First-principles data

Crystal, Symmetry, System, Functional, Remark, Result
"free-standing ZrO2 slab (parent phase: tetragonal P42/nmc, orientation: (110), cation layers: 2)", -, "indexed on a 3.6 × 3.6 × 5.2 Å cell, with 2 H2O taken up on each face per 26 Å² cell", one-shot HSE06 on r²SCAN+rVV10 orbitals and geometries, not checked against measurements; sensitive to the arrangement of H; the k-mesh can miss a band edge, E_vac − E_VBM averaged over both surfaces 6.56 eV; mean electron affinity of the two faces 0.59 eV; calculated energy gap (counting any surface states) 5.97 eV
amorphous SiO2 with 4.1×10¹⁴ OH/cm², -, "reaction MoOF4 → MoOF3* + F* (opening one of the surface's Si-O bonds), 1.45 nm² cell", optB88-vdW//r²SCAN+rVV10, r2SCAN+rVV10 missed its lab check on barriers; one patch of a glass that a learned potential made; the slab has a lower form, surface reaction barrier starting from the adsorbed state 0.75 eV; apparent activation energy relative to the separated reactants -0.23 eV
gaseous HfI2, -, name: hafnium diiodide, B2GP-PLYP-D3(BJ)//ωB97X-D3(BJ), "not checked against measurements; probably a little low, as the bonds to iodine come out too short", vertical electron affinity 1.38 eV; anion VDE 1.52 eV
gaseous AlMe2(StBu), -, name: (tert-butanethiolato)dimethylaluminium, r²SCAN-D4//ωB97X-D3(BJ), not checked against measurements, vertical ionization potential 8.62 eV; adiabatic ionization potential 8.06 eV; adiabatic electron affinity 0.32 eV; anion VDE 1.25 eV
MgO, Fm-3m, "vanadium (V, which isn't a vacancy) on Mg's site", DD-RSH-CAM, less sure for a partly filled d or f shell; the host's gap may be too wide; this method missed its lab check, (3+/2+) CTL above the VBM 0.88 eV; (3+/2+) CTL below the CBM 7.65 eV; (2+/1+) CTL above the VBM 2.48 eV; (2+/1+) CTL below the CBM 6.05 eV; (1+/0) CTL above the VBM 4.93 eV; (1+/0) CTL below the CBM 3.59 eV
C2H5* + O* → CH3CH* + OH* step on the (211) surface of Rh, -, -, rev-vdW-DF2, not checked against measurements, reaction energy with each species adsorbed separately -0.32 eV
the gas-phase reaction SiCl3Br → SiCl2Br + Cl, -, -, CCSD(T)//PBE0-D3(BJ), -, bond strength as the dissociation enthalpy at T = 298 K 446.6 kJ/mol
W2N, I41/amd, "randomly placed Si atoms on W sites, 12.0 per 100 lattice sites, or 18% of the W sites, atoms at rest, averaged over directions", PBEsol + Kubo-Greenwood, not checked against measurements; many defects may have changed form on relaxing; not fully relaxed, ρ_0 163 micro-ohm cm; specific residual resistivity of the defects ρ_0/c 14 μΩ cm per % of sites
MoO2I(a) → MoOI(a) + O(a) on the Si-terminated (110) face of Mo3Si, -, -, harmonic transition-state theory on optB88-vdW//rev-vdW-DF2, the same calculation in rev-vdW-DF2 missed its lab check on barriers, "log10(k_1/s⁻¹), forward step, T = 200 °C 4.7; log10(k_1/s⁻¹), forward step, T = 300 °C 6.1; log10(k_1/s⁻¹), forward step, T = 400 °C 7.2; log10(k_rev/s⁻¹) at 300 °C, per site at unit coverages 7.8"
hexagonal Laves phase Os2Sc, -, "(0001) top surface, current in that plane and perpendicular to [11-20], single crystal with fully diffuse surfaces", r²SCAN + a Boltzmann size-effect model, not checked against measurements; its bulk resistivity comes from a calculation that missed its lab check; the mean free path is too short for Boltzmann transport to be reliable, "ρ(295 K) of a square wire, w = h = 5 nm 137 micro-ohm cm; ρ(295 K) of a square wire, w = h = 10 nm 120 micro-ohm cm; ρ(295 K) of a square wire, w = h = 20 nm 112 micro-ohm cm"
near-interfacial nitrogen vacancy in the Si3N4/Si(001) system, -, "3.2 Å into the amorphous Si3N4 from interface 1, at a site bonded to 3 Si", HSE06, one site in one model; the defect moves or rebonds away from this site; this method missed its lab check, "+1/-1 CTL with respect to the VBM of Si 0.56 eV; (+1/-1) charge transition level below the CBM of Si 0.56 eV; +1/-1 trap level above the valence band edge of amorphous Si3N4 2.00 eV; E_C − E_t (+1/-1, a-Si3N4) 2.44 eV"
the aqueous cleavage of the Si-Br bond of Si(SiH3)3-Br (a cluster model of silicon after a halogen's etch) by water (helped by H3PO4), -, "3 further explicit waters, etchant at 1 mol/L, an alternative to the lowest path found, direct path with no adduct", LC-ωPBE-D3(BJ)/SMD//B3LYP-D4, this method missed its lab check, "ΔG‡(25 °C, largest rise from reactants or any earlier minimum) 52.0 kJ/mol"
a-In–Ga–Zn–O with cation ratio In:Ga:Zn = 4:1:1, -, "In atom (with a share of the trapped electrons; neighbours O at 2.14, 2.23 and 2.27 Å; nearest metal In at 2.88 Å; 3.55 Å from the defect) at interstitial H (charge -1; as a hydroxyl; nearest metals Zn at 2.2 Å, In at 2.4 Å, In at 2.6 Å, Ga at 2.7 Å and Zn at 3.2 Å)", HSE06 on r²SCAN geometries, "such values missed their lab check, which had only other elements; a learned potential made the glass; the structure isn't a minimum in HSE06; metals trap two of the electrons, and in HSE06 such forms are almost never as stable as charge +1; includes a lasting rearrangement of the glass", ¹¹⁵In NQCC (C_Q) -273 MHz; EFG asymmetry parameter η 0.50
(2×1)-reconstructed Si(100) surface with each dimer atom capped by one H, -, "Cl atom (bonded to Zr; one of 4 alike) of intact adsorbed ZrCl4, coverage 0.85 per nm²", r²SCAN on r²SCAN+rVV10 geometries, -, "ground-state Bader charge of Cl -0.59 e; final-state Bader charge of Cl, including the core-hole charge 0.09 e; increase in the adsorbate's Bader electron population with the core hole (an overestimate of the charge transfer) 0.14; difference between the highest and lowest initial-state Cl 2p3/2 shifts of like atoms 0.13 eV"
rutile TiO2, -, "(001) film at -1% biaxial strain, space group P42/mnm, the ideal rutile cell's axes a ≤ b", PBEsol on r²SCAN+rVV10 geometries, this method missed its lab check, "clamped-ion permittivity ε_∞,a 7.51; ε_∞ along b 7.51; electronic (ion-clamped) permittivity along c 8.78"
anosovite-type Ta3N5, -, "substitutional Ni impurity at the Ta site (NiTa), on the 8f site with 6 N neighbours at a mean 2.09 Å, with chemical potentials relative to the elements of 0 eV for Ni and -1.68 eV for Ta", r²SCAN with HSE06 band edges + a hydrogenic model with r²SCAN's band mass, not checked against measurements, formation energy at the VBM for charge state 0 6.36 eV
H-free a-SiO_xC_y with 9 at.% C (cell composition Si42C10O64), -, "reaction Si-C + HF → Si-F + H-C of one molecule with one Si-C bond, lowest found in a search over such bonds", r²SCAN+rVV10, "barely checked against measurements; the glass is a bond-switching model; probably about 0.2 eV too low, to judge by coupled cluster on molecules", relative TS energy ΔE_TS (w.r.t. the gas-phase reactant and guest-free glass) 0.72 eV
PF3/Mo(110), -, 1.12 nm² cell, optB88-vdW//rev-vdW-DF2, "at best metastable in rev-vdW-DF2; a forced packing, past saturation", "average E_ads at 7.1 adsorbates/nm², negative for exothermic adsorption -0.81 eV"
first transition state in the aqueous oxidation of the Si-H bond of Si(SiH3)(CH3)(OH)-H (a cluster model of silicon with carbon) by peracetic acid, -, "3 further explicit waters, etchant at 1 mol/L, multistep oxidation; at this point: Si-O forms", B3LYP-D4/C-PCM, -, d(Si–H) for the bond to the leaving group 1.514 Å; abs(ν_imag) 71 cm^-1; d(Si–O) of the forming bond 2.425 Å; angle between the forming bond and the leaving-group bond 170 deg
Sr-doped polar orthorhombic HfO2 (Pca2₁) with Sr on 3.12% of cation sites and charge-compensating vacancies on 1.56% of O sites, -, "clamped to the polar phase's (111) plane at +2% biaxial strain, in its own lowest orientation, one quasi-random Hf31SrO63 cell", r²SCAN+rVV10, not checked against measurements, shortest pseudocubic lattice parameter 5.065 Å; length of the middle pseudocubic axis 5.099 Å; longest pseudocubic lattice parameter 5.290 Å
the reaction HfHNCl* → HfNCl* + H* on Hf/N-terminated HfN(100), -, -, harmonic transition-state theory on rev-vdW-DF2, this method missed its lab check on barriers; the program warned about an electronic state, "log10(k_1/s⁻¹), forward step, T = 200 °C 1.6; log10(k_1/s⁻¹), forward step, T = 300 °C 3.7; log10(k_1/s⁻¹), forward step, T = 400 °C 5.2; log10(k_rev/s⁻¹) at 300 °C, per site at unit coverages 9.2"
Er-doped polar orthorhombic Hf0.5Zr0.5O2 (Pca2₁) with Er on 6.25% of cation sites and charge-compensating vacancies on 1.56% of O sites, -, "stress-free, one quasi-random Hf15Zr15Er2O63 cell, uniform polarization reversal with oxygen crossing the cation planes, through Pbcm", HSE06 on r²SCAN+rVV10 geometries, 4f levels left out, calculated energy gap (at the transition state) 4.82 eV
an isolated pair of neutral B and Nb atoms, -, "lowest electronic state found, classical scattering by the repulsive part of the potential, by centre-of-mass energy", scalar-relativistic CCSD(T), not checked against measurements, momentum-transport cross section for collisions at 100 eV 2.36 Å²; momentum-transport cross section for collisions at 300 eV 1.34 Å²; momentum-transport cross section for collisions at 1000 eV 0.605 Å²; momentum-transport cross section for collisions at 3000 eV 0.256 Å²
surface dissociation step CH2NH* + * → CHNH* + H* on Co/Si-terminated CoSi(100), -, -, RPBE//rev-vdW-DF2, -, activation energy from the adsorbed reactant 0.81 eV; transition-state energy relative to the gas-phase reactant -0.42 eV